Computed values

PBE+D3(BJ) predicts that a two-dimensional (2D) nanosheet of TaSnSe4 (space group #10) (1 layer) (remark: doubtful: the cell's symmetry or starting geometry may have kept it from a lower structure) has an average nearest-neighbor distance of 2.625 Å.

r²SCAN predicts that PdHf2 (space group #225) has an a of 6.425 Å.

HSE gives a neutral Se-on-S antisite (SeS) (next to 2 Hf and 1 Sn) in a sheet of Hf3SnSe2S6 (36-atom cell) an electron affinity of 6.04 eV.

PBEsol+D3 gives an Ag dopant on a Cd site (AgCd) in zinc blende CdO (1 in 16) a calculated energy gap between occupied and unoccupied states of 0.000 eV.

PET-OMat-S+D3(BJ) (machine-learned potential) gives a neutral Sn vacancy (site 2 of 3) in HfSn3S8 (space group P1) (24-atom cell, from the pure elements) a defect formation enthalpy ΔH_f of 3.37 eV.

GGA-PBEsol gives the (11-20) surface plane of ordered W0.5Mo0.5C (space group #187) (7.2 Å film) (remark: doubtful) a density of states within about 0.2 eV of the Fermi energy of 0.395 states/eV per atom.

GGA-PBE predicts that a two-dimensional (2D) nanosheet of ordered W0.25Mo0.75S2 (space group #8) (2 layers) has an effective mass of electrons of 0.41 m₀.

RPBE gives the (111) surface plane of fcc Co (15.9 Å film) (remark: doubtful: it includes the strain energy of another functional's geometry) a specific surface energy of 2.27 J m⁻². Experimentally, Co (Fm-3m) has a mean surface energy of 1.95 J/m² (solid at melting point).